a-InGaZnO₄ obtained at a quenching rate of 3 K ps⁻¹, O atom (bonded to 1 Ga and 2 Zn at 1.80 to 1.95 Å), quenched, defect-free, sample ID 1 | r2SCAN with semicore states (remark: such values missed their lab check; a learned potential made the glass) | oxygen-17 quadrupolar coupling C_Q 2.78 MHz
BaAu2 (P6/mmm), r2SCAN structure | r2SCAN + Boltzmann transport with a constant mean free path (remark: this method missed its lab check) | ordinary Hall effect (OHE) coefficient in a weak a-axis magnetic field at 295 K (negative for electrons) -8.90 ×10⁻¹⁰ m³/C | low-field ordinary Hall coeff. (295 K, B ∥ c, n-type negative) -4.61 ×10⁻¹⁰ m³/C | directionally averaged low-field Hall coefficient R0 at T = 295 K -7.47 ×10⁻¹⁰ m³/C
Al(CH₃)/Ir(211), A = 1.09 nm² | RPBE//rev-vdW-DF2 (remark: not checked against measurements) | ΔEf per adsorbate at 0.9 nm^-2 vs. Al(s), CH₄(g), H₂(g), mean -1.80 eV | ΔEf per adsorbate at 2.7 nm^-2 vs. Al(s), CH₄(g), H₂(g), mean -1.80 eV | ΔEf per adsorbate at 3.7 nm^-2 vs. Al(s), CH₄(g), H₂(g), mean -1.68 eV | ΔEf per adsorbate at 5.5 nm^-2 vs. Al(s), CH₄(g), H₂(g), mean -1.41 eV | ΔEf per adsorbate at 6.4 nm^-2 vs. Al(s), CH₄(g), H₂(g), mean -1.32 eV | ΔEf per adsorbate at 8.2 nm^-2 vs. Al(s), CH₄(g), H₂(g), mean -1.14 eV
the 180° domain wall on (21-30) in wurtzite Ga0.815Sc0.185N, an IDB* with a kink every 2½ cells, whose step moves those kinks, one random arrangement of 216 sites | r2SCAN+rVV10 | mean bond length dav of Ga away from the domain wall 1.954 angstrom | mean bond length dav of Sc away from the domain wall 2.065 angstrom | mean Ga bond length at the domain wall 1.951 angstrom | mean Sc bond length at the domain wall 2.061 angstrom
amorphous WO₃ with 4.1 OH/nm² (model of the native oxide on W), HfCl4 adsorbed on a full inhibitor layer of bis(dimethylamino)dimethylsilane (bound by SiMe2(NMe2)2 + 2 H* → SiC4H13N* + C2H7N; 2.0 per nm²), supercell area of 1.46 nm² | transition-state theory on HSE06-D3(BJ)//r2SCAN+rVV10 (remark: not checked against measurements; one patch of a glass that a learned potential made; other bonds change too; with estimated vibrations) | Arrhenius activation energy of molecular desorption at 250 °C 1.40 eV | log10 of the molecular desorption rate constant in s⁻¹ at 150 °C 1.1 | log10 of the molecular desorption rate constant in s⁻¹ at 250 °C 4.3 | log10 of the molecular desorption rate constant in s⁻¹ at 350 °C 6.5
W (No. 229), relaxed (112)[1̄1̄1] shear, constant hydrostatic P = 8 GPa, stress and strain measured from the pressurized state | DFT (r2SCAN) | volume strain εV under 19.2% applied shear strain 1.2 % | volume strain εV under 21% applied shear strain 1.3 %
dissociation of gaseous SbH₂(NCO) into SbH₂ and NCO | B2GP-PLYP-D3(BJ)//ωB97X-D3(BJ) (remark: not checked against measurements) | D_0 3.29 eV
polar orthorhombic (Pca21) HfO2 with Ti on 6.25% of the cation sites, (001) film at 0% biaxial strain, one quasi-random Hf30Ti2O64 cell | r2SCAN+rVV10 | cell volume per cation 32.82 Å³ | mean displacement of the anions along the polar axis from the cubic fluorite positions 0.283 angstrom | in-plane film stress, averaged over the two in-plane directions (tensile > 0) 0.0 GPa
clean Mo(110), reaction Ru(tmm)(CO)3 → C7H5O3Ru* + H* (by C-H scission; Ru(tmm)(CO)3 = tricarbonyl(trimethylenemethane)ruthenium) at a full inhibitor layer of acetic acid (bound by AcOH → C2H3O* + O* + ½ H2; 3.9 per nm²), cell footprint 1.54 nm², gas pressure set to 10 Pa | transition-state theory on rev-vdW-DF2//r2SCAN+rVV10 (remark: not checked against measurements; an unconfirmed saddle; assumes that the H is carried off; the inhibitors move aside, over an unknown barrier; with estimated vibrations) | log10 of the site-normalized net reaction rate in s⁻¹ at 150 °C, with competing channels neglected -3.2 | log10 of the site-normalized net reaction rate in s⁻¹ at 250 °C, with competing channels neglected -3.2 | log10 of the site-normalized net reaction rate in s⁻¹ at 350 °C, with competing channels neglected -3.2
β-Si₃N₄(0001) slab capped with 6.0 NH₂/nm² and 6.0 NH/nm², etch step (*N)SiF3 + H2(g) → *NH + SiHF3(g) (H2 breaking the last Si-N back bond; once the site has reacted with 2 HF; the site also has a dative bond), in-plane cell area of 1.50 nm² | rev-vdW-DF2//r2SCAN+rVV10 (remark: r2SCAN+rVV10 missed its lab check on barriers; the reference surface relaxed to a lower form) | reaction barrier measured from the adsorbed initial state 1.85 eV | saddle-point energy relative to the separated-reactant asymptote 1.78 eV | backward activation energy Ea,b (adsorbed products as reference) 1.57 eV
Rh self-adatom on Rh(111) with 25 at.% Ta in the outermost layer | r2SCAN+rVV10 (remark: this method missed its lab check on metal adatoms; the program warned about an electronic state; the slab's magnetism may be an artefact; the added element's arrangement is assumed) | Ead, free-atom reference (negative for exothermic adsorption) -4.943 eV
N_O+F near the a-SiO₂/a-InGaZnO₄ interface (model 2), z = 6.4 Å into amorphous InGaZnO₄, with z = 0 at interface 1 | TASK (remark: one site in one model; a metastable level in HSE06; the glass itself may hold the carrier; includes a wider rearrangement of the stack; an unsure charge correction; the same calculation in HSE06 missed its lab check) | (+3/+2) charge transition level above the VBM of amorphous InGaZnO₄ 1.61 eV
Si(110) with top-site H termination (one H per top Si atom) and 2.4 F per nm² substituted for H, reaction H(surface) + HF(g) → F(surface) + H2(g), cell area 1.25 nm² | r2SCAN+rVV10 (remark: this method missed its lab check on metals) | cumulative average reaction energy up to this coverage, starting from zero -1.02 eV | average ΔE of reaction over the coverage range from 0.8 per nm² to the present coverage -1.02 eV
clean Ru(0001), reaction AlMe2(OiPr) → AlMe(OiPr)* + Me* (AlMe2(OiPr) = isopropoxodimethylaluminium), cell footprint 1.01 nm², gas pressure set to 10 Pa | transition-state theory on r2SCAN+rVV10 (remark: this method missed its lab check on sticking probabilities; an upper limit; no saddle was found) | log10 of the reaction probability per surface collision at 250 °C 0.0
amorphous Al₂O₃ with 7.2 OH per 100 Å² of surface, reaction [C4H9O3P]H* + MoOCl4 → [C4H9O3P]MoOCl3* + HCl at a full inhibitor layer of butylphosphonic acid (bound by BuPO3H2 + OH* → PC4H10O3* + H2O; 5.4 per nm²), less one molecule per cell,, cell footprint 1.11 nm², gas pressure set to 10 Pa | transition-state theory on HSE06-D3(BJ)//r2SCAN+rVV10 (remark: not checked against measurements; a chelated product may be lower; one patch of a glass that a learned potential made; the reference layer relaxed to a lower form; the slab has a lower form; with estimated vibrations) | log10 of the site-normalized net reaction rate in s⁻¹ at 250 °C, with competing channels neglected -3.7 | log10 of the site-normalized net reaction rate in s⁻¹ at 400 °C, with competing channels neglected -3.1 | log10 of the site-normalized net reaction rate in s⁻¹ at 550 °C, with competing channels neglected -2.6
shorted SrRuO₃(001)/BaTiO₃(001)/SrRuO₃(001) MFM stack (tetragonal P4mm ferroelectric, RuO₂ electrode termination), 17 cation planes thick, ending in BaO, cubic perovskite SrRuO3 strained to fit the film, abrupt single-domain model, with Pb in place of all the outermost cations at its top interface | PBEsol on r2SCAN+rVV10 geometries (remark: not checked against measurements; sensitive to spin; a band edge may be pinned at the Fermi level; a band edge is near the Fermi level in r2SCAN+rVV10, so carriers may spill into the film; such voltages were far off in lab checks, mostly with the wrong sign) | Vbi at D = 0 (top electron barrier minus bottom) -0.06 V
(0001) surface of AlN with three quarters of the outermost aluminum atoms bonded to OH and the remainder to H₂O, band of the O-H stretch of hydrogen-bonded OH2 bonded to Al (the 4th highest in wavenumber of 6 such; one mode per cell), simulation cell of 1.0 nm² | DFT-PBEsol (remark: the slab has an unscreened polarization field) | harmonic wavenumber 2386 1/cm
a-In-Ga-Zn-O (In:Ga:Zn = 2:1:1) containing an H_i defect, EF = EC, 32 sampled sites capable of trapping electrons | DFT (r2SCAN) (remark: a learned potential made the glass) | fraction of sites for which q = +1 is the stable charge state 100 %
gaseous AlMe(NEtMe)⁻, anion of: (ethylmethylamido)(methyl)aluminium | ωB97M-V//ωB97X-D3(BJ) | 2S+1 (ground state) 1
unsupported (100) nanosheet comprising 6 cationic layers of orthorhombic Pca21-Hf₀.₅Zr₀.₅O₂, 1 NH₃ adsorbed for every 26 Å² of each face, alternately stacked Hf and Zr planes, polar direction parallel to c | r2SCAN+rVV10 (remark: not checked against measurements) | mean Bader charge of the cations in cation layer 1 from the face the polarization points toward 2.61 e | mean Bader charge of the cations in cation layer 2 from the face the polarization points toward 2.67 e | mean Bader charge of the cations in cation layer 3 from the face the polarization points toward 2.67 e | mean Bader charge of the cations in cation layer 4 from the face the polarization points toward 2.67 e | mean Bader charge of the cations in cation layer 5 from the face the polarization points toward 2.66 e | mean Bader charge of the cations in cation layer 6 from the face the polarization points toward 2.62 e
interstitial O in amorphous In-Zn oxide (In:Zn = 2:1), mean over sites | HISS (remark: a learned potential made the glass; not checked against measurements, and a related check on crystals missed) | (0/2-) defect level below the bottom of the conduction band 0.96 eV | (0/2-) defect level above the top of the valence band 1.83 eV
gas-phase dissociation Mo(NtBu)Br⁻ → MoBr + NtBu⁻ | ωB97M-V//ωB97X-D3(BJ) (remark: not checked against measurements) | energy change on dissociation at 0 K 5.58 eV
4H-SiC (P63mc), Be on Si's site, 4H polytype, hexagonal (h) Si site, charge -2, no free-carrier scattering, 1e20 defects/cm³ | PBEsol (partly with r2SCAN force constants) + T-matrix and Boltzmann transport (remark: the same calculation in r2SCAN missed its lab check on dopants that give free carriers; the defect's scattering is probably a little low; the change in the bonds probably reaches beyond the atoms calculated) | phonon thermal conductivity normal to the c-axis at 300 K 350 W m-1 K-1 | κL ∥ c at 300 K 297 W m-1 K-1
clean GaN(0001̄)-(2×2) surface with Ga adatoms, reaction H2(g) → H* + H* (dissociative adsorption; H goes to the N rest atom and H to the Ga adatom) at an adatom and the nearest rest atom (bare Ga and bare N), surface supercell of 1.05 nm² | transition-state theory on HSE06-D3(BJ)//r2SCAN+rVV10 (remark: r2SCAN+rVV10 missed its lab check on barriers) | log10 of the rate in s⁻¹ per unoccupied site for gas-phase reactant at 1 Torr crossing the barrier at 700 °C 2.6 | log10 of the rate in s⁻¹ per unoccupied site for gas-phase reactant at 1 Torr crossing the barrier at 900 °C 2.8 | log10 of the rate in s⁻¹ per unoccupied site for gas-phase reactant at 1 Torr crossing the barrier at 1100 °C 3.0
monoclinic As₂Se₃, B_As center, 4e site, 3-fold Se coordination, ⟨d⟩ = 2.42 Å | r2SCAN+rVV10 | Q_Bader(B), q = 0 0.88 e
isolated TiO₂(112) slab of 6 cation layers cleaved from bulk anatase (I41/amd), each surface carrying 2 added H₂O per 29 Å² | r2SCAN on r2SCAN+rVV10 geometries (remark: not checked against measurements; these methods wrongly put other TiO2 phases below rutile) | energy relative to bulk rutile (P42/mnm) and isolated H₂O at 0 K -138.3 meV per cation | excess energy of the underlying bulk polymorph over bulk rutile (P42/mnm) -42.5 meV per cation
dissociative (e,2e) ionization of gas-phase VO(OH) to OH⁺ and neutral VO | CCSD(T)//ωB97X-D3(BJ) (remark: not checked against measurements; some of this molecule's thresholds have a large triples correction) | Eth (thermochemical, 0 K) 17.48 eV
(1̄11) surface of hydroxylated monoclinic HfO₂, 2.3 bridging and 2.3 terminal OH/nm², etch step *Hf + *OH + HCl(g) → *Hf-Cl + H2O(g) (HCl turning OH into H2O), cell area 1.31 nm² | ωB97M-V//r2SCAN+rVV10 (remark: not checked against measurements; a better way to the gas may need less; other bonds change too) | E_des of the gaseous product 3.15 eV
an interstitial O2 molecule in amorphous In2O3, at a site beside a void where it rests at charge 0 as a triplet O2 molecule, with O bonded to no metal, and O bonded to no metal, Fermi level at the conduction band minimum, against O2 gas | HISS (remark: a learned potential made the glass; not checked against measurements, and a related check on crystals missed; without dispersion; one site in one model) | formation energy at charge 0 0.88 eV | formation energy at charge -1 -0.01 eV | formation energy at charge -2 -0.19 eV
clean RuAl(110), surface Al atom (bonded to 6 Ru and 4 Al, and to 2 Co of the adsorbate; 0.1 Å below the adsorbate-free surface's top heavy atom) beside reacted dicobalt hexacarbonyl tert-butylacetylene (split into C10H9Co2O4 (on Al and Ru), 2 × CO (on Ru) and H (on Ru)), θ = 1.00 nm⁻² | r2SCAN on r2SCAN+rVV10 geometries (remark: other products may be lower) | initial-state Bader charge of Al (no core hole) 1.92 e | atoms-in-molecules (AIM) charge on Al with the core vacancy present and its charge counted 0.44 e
a-InGaZnO (In:Ga:Zn = 4:1:1), O atom (neighbours In at 2.14 Å (which has 5 O), In at 2.18 Å (5 O), In at 2.22 Å (4 O), In at 2.23 Å (5 O); 2.48 Å from the defect) at an O vacancy (charge 0; the missing O was bonded to 3 In; nearest metals In at 1.5 Å, In at 1.9 Å, In at 2.9 Å, In at 3.5 Å and In at 3.7 Å), broadening = 1 eV, energy calibrated to expt. ZnO peak | r2SCAN with a full core hole (remark: not checked against measurements; a learned potential made the glass; the structure isn't a minimum in HSE06) | peak absorption cross section at the oxygen K edge (1st peak out of 2) 1.17 Mb | peak absorption cross section at the oxygen K edge (2nd peak out of 2) 0.78 Mb
amorphous SiO₂ with 4.1 OH per 100 Å² of surface, reaction [C2H3O2]* + Ru(acac)2(CO)2 → [C2H3O2]Ru(acac)2(CO)* + CO (Ru(acac)2(CO)2 = bis(acetylacetonato)dicarbonylruthenium) at a full inhibitor layer of acetic acid (bound by AcOH + OH* → C2H3O2* + H2O; 3.4 per nm²), less one molecule per cell,, supercell area of 1.45 nm² | optB88-vdW//r2SCAN+rVV10 (remark: not checked against measurements; one patch of a glass that a learned potential made; the slab has a lower form) | reaction energy from the separated reactants to the adsorbed products 0.08 eV